First-principles data

Within r²SCAN+rVV10//rev-vdW-DF2, the reaction Co(acac)2(g) + Al(C2H5)3(g) → CoAl(s) + 6 C2H4(g) + 4 CO(g) + 5/2 H2(g) (acac: acetylacetonate) (remark: this method missed its lab check, putting depositions too far uphill) is found to have an electronic contribution to the reaction energy of 9.65 eV, a ΔG_rxn (200 °C, each gas at 1 bar) of 1.25 eV, a ΔG_rxn (300 °C, each gas at 1 bar) of -0.26 eV and a ΔG_rxn (400 °C, each gas at 1 bar) of -1.77 eV.

the reaction Ru(C6H6)(tmm)(g) + 8 H2O(g) → Ru(s) + C6H6(g) + 4 CO2(g) + 11 H2(g) (tmm: trimethylenemethane) was studied in rev-vdW-DF2 (remark: this method missed its lab check, putting depositions too far uphill), where its electronic contribution to the reaction energy equals 2.04 eV, its ΔG_rxn (200 °C, each gas at 1 bar) equals -3.51 eV, its ΔG_rxn (300 °C, each gas at 1 bar) equals -4.27 eV and its ΔG_rxn (400 °C, each gas at 1 bar) equals -5.06 eV.

Within rev-vdW-DF2, the reaction RhH(PF3)4(g) + 9/4 O2(g) → Rh(s) + 4 POF3(g) + 1/2 H2O(g) (remark: this method missed its lab check, putting depositions too far uphill) is found to have an electronic contribution to the reaction energy of -10.40 eV, a ΔG_rxn (200 °C, each gas at 1 bar) of -10.94 eV, a ΔG_rxn (300 °C, each gas at 1 bar) of -11.07 eV and a ΔG_rxn (400 °C, each gas at 1 bar) of -11.18 eV.

the reaction Mo((CH3)3CN)2Cl2(g) + 4 (CH3)3CNH2(g) → Mo(s) + 6 HCN(g) + 18 CH3(g) + 2 HCl(g) was studied in RPBE//rev-vdW-DF2 (remark: this method missed its lab check, putting depositions too far uphill), where its electronic contribution to the reaction energy equals 41.75 eV, its ΔG_rxn (200 °C, each gas at 1 bar) equals 21.99 eV, its ΔG_rxn (300 °C, each gas at 1 bar) equals 18.57 eV and its ΔG_rxn (400 °C, each gas at 1 bar) equals 15.16 eV.

the reaction Ir(CH2CHCH2)3(g) + 51/2 H2O2(g) → Ir(s) + 9 CO2(g) + 33 H2O(g) was studied in RPBE//rev-vdW-DF2 (remark: this method missed its lab check, putting depositions too far uphill), where its electronic contribution to the reaction energy equals -82.62 eV, its ΔG_rxn (200 °C, each gas at 1 bar) equals -93.10 eV, its ΔG_rxn (300 °C, each gas at 1 bar) equals -95.18 eV and its ΔG_rxn (400 °C, each gas at 1 bar) equals -97.21 eV.

the reaction NiCp(NO)(g) + Si2H6(g) → NiSi2(s) + CpH(g) + 5/2 H2(g) + NO(g) was studied in rev-vdW-DF2 (remark: this method missed its lab check, putting depositions too far uphill), where its electronic contribution to the reaction energy equals -0.52 eV, its ΔG_rxn (200 °C, each gas at 1 bar) equals -1.96 eV, its ΔG_rxn (300 °C, each gas at 1 bar) equals -2.24 eV and its ΔG_rxn (400 °C, each gas at 1 bar) equals -2.52 eV.

the reaction Co(iPr-amd)2(g) + 2 SiH3CH3(g) → CoSi2(s) + 2 CH3CCH(g) + 4 CH3CN(g) + 2 C2H4(g) + 9 H2(g) (iPr-amd: N,N'-diisopropylacetamidinate) was studied in r²SCAN+rVV10//rev-vdW-DF2 (remark: this method missed its lab check, putting depositions too far uphill), where its electronic contribution to the reaction energy equals 12.46 eV, its ΔG_rxn (200 °C, each gas at 1 bar) equals 0.94 eV, its ΔG_rxn (300 °C, each gas at 1 bar) equals -1.05 eV and its ΔG_rxn (400 °C, each gas at 1 bar) equals -3.05 eV.

Within r²SCAN+rVV10//rev-vdW-DF2, the reaction TaCl5(g) + 13/2 SiHCl3(g) → TaSi2(s) + 9/2 SiCl4(g) + 13/2 HCl(g) (remark: this method missed its lab check, putting depositions too far uphill) is found to have an electronic contribution to the reaction energy of 3.89 eV, a ΔG_rxn (200 °C, each gas at 1 bar) of 2.09 eV, a ΔG_rxn (300 °C, each gas at 1 bar) of 1.74 eV and a ΔG_rxn (400 °C, each gas at 1 bar) of 1.39 eV.

the reaction 13/2 CoSi(s) + Co(CO)3(NO)(g) → 15/4 Co2Si(s) + 1/4 Si3N4(s) + 2 SiO2(s) + 3 C(s) was studied in rev-vdW-DF2 (remark: this method missed its lab check, putting depositions too far uphill), where its electronic contribution to the reaction energy equals -11.88 eV, its ΔG_rxn (200 °C, each gas at 1 bar) equals -10.16 eV, its ΔG_rxn (300 °C, each gas at 1 bar) equals -9.83 eV and its ΔG_rxn (400 °C, each gas at 1 bar) equals -9.49 eV.

Within rev-vdW-DF2, the reaction of gaseous TiBr₄ with 4/3 Si₃H₈(g) to give solid TiSi₂, 2 SiBr₂(g) and 16/3 H₂(g) (remark: this method missed its lab check, putting depositions too far uphill) is found to have an electronic contribution to the reaction energy of 2.15 eV, a ΔG_rxn (200 °C, each gas at 1 bar) of -0.79 eV, a ΔG_rxn (300 °C, each gas at 1 bar) of -1.34 eV and a ΔG_rxn (400 °C, each gas at 1 bar) of -1.89 eV.

the reaction 3 Ir(acac)3(g) + 5/3 Si3H8(g) → Ir3Si5(s) + 9/2 CH3CHCH2(g) + 9 CH2CO(g) + 9/2 C2H4(g) + 9/2 CO2(g) + 20/3 H2(g) (acac: acetylacetonate) was studied in r²SCAN+rVV10//rev-vdW-DF2 (remark: this method missed its lab check, putting depositions too far uphill), where its electronic contribution to the reaction energy equals 10.66 eV, its ΔG_rxn (200 °C, each gas at 1 bar) equals -9.34 eV, its ΔG_rxn (300 °C, each gas at 1 bar) equals -13.06 eV and its ΔG_rxn (400 °C, each gas at 1 bar) equals -16.75 eV.

Within RPBE//rev-vdW-DF2, the reaction Ni(EtCp)2(g) + 3 AlH(CH3)2(g) → NiAl(s) + 2 Al(CH3)3(g) + 2 cyclo[C(CHCH3)CHCHCHCH](g) + 5/2 H2(g) (remark: this method missed its lab check, putting depositions too far uphill) is found to have an electronic contribution to the reaction energy of -1.45 eV, a ΔG_rxn (200 °C, each gas at 1 bar) of -3.06 eV, a ΔG_rxn (300 °C, each gas at 1 bar) of -3.34 eV and a ΔG_rxn (400 °C, each gas at 1 bar) of -3.63 eV.

Within rev-vdW-DF2, the reaction 3 MoCl4(g) + SiHCl3(g) + 7 H2(g) → Mo3Si(s) + 15 HCl(g) (remark: this method missed its lab check, putting depositions too far uphill) is found to have an electronic contribution to the reaction energy of 2.38 eV, a ΔG_rxn (200 °C, each gas at 1 bar) of 0.02 eV, a ΔG_rxn (300 °C, each gas at 1 bar) of -0.48 eV and a ΔG_rxn (400 °C, each gas at 1 bar) of -0.98 eV.

Within optB88-vdW//rev-vdW-DF2, the reaction NiCp(NO)(g) + 3 H2(g) → Ni(s) + CpH(g) + NH3(g) + H2O(g) (remark: this method missed its lab check, putting depositions too far uphill) is found to have an electronic contribution to the reaction energy of -3.15 eV, a ΔG_rxn (200 °C, each gas at 1 bar) of -2.27 eV, a ΔG_rxn (300 °C, each gas at 1 bar) of -2.20 eV and a ΔG_rxn (400 °C, each gas at 1 bar) of -2.11 eV.

Within rev-vdW-DF2, the reaction 2 Mo(s) + NH3(g) → Mo2N(s) + 3/2 H2(g) (remark: not checked against measurements) is found to have an electronic contribution to the reaction energy of -0.29 eV, a ΔG_rxn (200 °C, each gas at 1 bar) of -0.78 eV, a ΔG_rxn (300 °C, each gas at 1 bar) of -0.82 eV and a ΔG_rxn (400 °C, each gas at 1 bar) of -0.86 eV.

Within r²SCAN+rVV10//rev-vdW-DF2, the reaction IrCl(CO)3(g) + 3/2 SiH2Cl2(g) → IrSi(s) + 1/2 SiCl2(g) + 3 CO(g) + 3 HCl(g) (remark: this method missed its lab check, putting depositions too far uphill) is found to have an electronic contribution to the reaction energy of 2.94 eV, a ΔG_rxn (200 °C, each gas at 1 bar) of 0.20 eV, a ΔG_rxn (300 °C, each gas at 1 bar) of -0.33 eV and a ΔG_rxn (400 °C, each gas at 1 bar) of -0.85 eV.

Within r²SCAN+rVV10//rev-vdW-DF2, the overall reaction MoF₅(g) + (13/2) SiH₃Cl(g) = MoSi₂(s) + (5/4) SiF₄(g) + (13/4) SiCl₂(g) + (39/4) H₂(g) (remark: this method missed its lab check, putting depositions too far uphill) is found to have an electronic contribution to the reaction energy of -2.50 eV, a ΔG_rxn (200 °C, each gas at 1 bar) of -6.29 eV, a ΔG_rxn (300 °C, each gas at 1 bar) of -6.98 eV and a ΔG_rxn (400 °C, each gas at 1 bar) of -7.69 eV.

Within r²SCAN+rVV10//rev-vdW-DF2, the reaction Pt(acac)2(g) + 1/3 Si3H8(g) → PtSi(s) + 2 CH3C(O)CHCCH2(g) + 1/3 H2(g) + 2 H2O(g) (acac: acetylacetonate) (remark: this method missed its lab check, putting depositions too far uphill) is found to have an electronic contribution to the reaction energy of 0.88 eV, a ΔG_rxn (200 °C, each gas at 1 bar) of -1.72 eV, a ΔG_rxn (300 °C, each gas at 1 bar) of -2.23 eV and a ΔG_rxn (400 °C, each gas at 1 bar) of -2.73 eV.

the reaction 2 NiCp2(g) + SiCl4(g) + 4 H2(g) → Ni2Si(s) + 4 CpH(g) + 4 HCl(g) was studied in r²SCAN+rVV10//rev-vdW-DF2 (remark: this method missed its lab check, putting depositions too far uphill), where its electronic contribution to the reaction energy equals 0.46 eV, its ΔG_rxn (200 °C, each gas at 1 bar) equals -0.32 eV, its ΔG_rxn (300 °C, each gas at 1 bar) equals -0.54 eV and its ΔG_rxn (400 °C, each gas at 1 bar) equals -0.74 eV.

the reaction 3 Pt(MeCp)(CH3)3(g) + 1/2 Si2Cl6(g) → Pt3Si(s) + 3 cyclo[C(CH2)CHCHCHCH](g) + 9/4 C2H4(g) + 9/2 CH4(g) + 3 HCl(g) was studied in r²SCAN+rVV10//rev-vdW-DF2 (remark: this method missed its lab check, putting depositions too far uphill), where its electronic contribution to the reaction energy equals 0.19 eV, its ΔG_rxn (200 °C, each gas at 1 bar) equals -6.30 eV, its ΔG_rxn (300 °C, each gas at 1 bar) equals -7.50 eV and its ΔG_rxn (400 °C, each gas at 1 bar) equals -8.68 eV.

Within rev-vdW-DF2, the reaction 2 Al(CH3CH(CH2)CH3)3(g) + Cu(acac)2(g) → CuAl2(s) + 2 Hacac(g) + 6 CH3C(CH2)CH3(g) + 2 H2(g) (Hacac: acetylacetone (enol), acac: acetylacetonate) (remark: this method missed its lab check, putting depositions too far uphill) is found to have an electronic contribution to the reaction energy of 2.39 eV, a ΔG_rxn (200 °C, each gas at 1 bar) of -3.42 eV, a ΔG_rxn (300 °C, each gas at 1 bar) of -4.48 eV and a ΔG_rxn (400 °C, each gas at 1 bar) of -5.53 eV.

the reaction 5/8 Mo3Si(s) + SiH2Cl2(g) → 3/8 Mo5Si3(s) + 1/2 SiCl4(g) + H2(g) was studied in RPBE//rev-vdW-DF2 (remark: not checked against measurements), where its electronic contribution to the reaction energy equals -0.33 eV, its ΔG_rxn (200 °C, each gas at 1 bar) equals -0.52 eV, its ΔG_rxn (300 °C, each gas at 1 bar) equals -0.55 eV and its ΔG_rxn (400 °C, each gas at 1 bar) equals -0.58 eV.

the reaction Ti(C6H6)2(g) + 2 Al(CH3)2Cl(g) + 39/2 H2(g) → TiAl(s) + Al(CH3)Cl2(g) + 15 CH4(g) was studied in r²SCAN+rVV10//rev-vdW-DF2 (remark: this method missed its lab check, putting depositions too far uphill), where its electronic contribution to the reaction energy equals -17.22 eV, its ΔG_rxn (200 °C, each gas at 1 bar) equals -10.88 eV, its ΔG_rxn (300 °C, each gas at 1 bar) equals -10.18 eV and its ΔG_rxn (400 °C, each gas at 1 bar) equals -9.41 eV.